DFT results

PBE+D3(BJ) predicts that CaCdI4 [P2/m] (remark: without LO-TO splitting) has a top zone-centre optical mode of 203 cm-1.

PET-OMat-S (machine-learned potential) gives Li₂PdH₄ [I4/mmm, #139] (remark: without LO-TO splitting) a top zone-centre optical mode of 1854 cm-1.